Simulation summary

At the r2SCAN+rVV10 level, a gain peak (mostly the antisymmetric stretch of H bonded to two Si) in the infrared difference spectrum (after less before, reacting groups only, field normal to the surface, 20 cm-1 line width) of the step Cl* + H* → HCl(g) (with both atoms from the first of two neighbouring top atoms that aren't dimerised (SiH-Cl and SiH-H); each site atom also has an outer H) on Si(001)-2×1 with all other surface sites capped by H (2.4 nm² cell) (remark: not checked against measurements; this method's intensities are noisy on Si and Ge, and weak ones by twofold or more; the product may have lower forms) shows a ΔI$_{IR}$ gained per cell (equal-height single line) of 5.4 km/mol.
At the r2SCAN+rVV10 level, a gain peak (mostly the symmetric C-H stretch of CH3 bonded to N) in the infrared difference spectrum (after less before, reacting groups only, field normal to the surface, 20 cm-1 line width) of the step O-Hf(C5H5)(NMe2)2* → O-HfH(C5H5)(NMe2)* + MeN=CH2 (earlier: HfCp(NMe2)3 binds at O-H and loses NMe2 as HNMe2) on α-cristobalite SiO$_2$(101) surface with 4.9 single silanol groups per nm² (1.6 nm² cell) (remark: not checked against measurements; the product may have lower forms) shows a ΔI$_{IR}$ gained per cell (equal-height single line) of 18 km/mol.